RPBE//rev-vdW-DF2 predicts that CCHCH(O)CHC(ads) → CCHCHCHC(ads) + O(ads) on the Ir(111) surface has an activation barrier from the adsorbed reactant of 0.51 eV.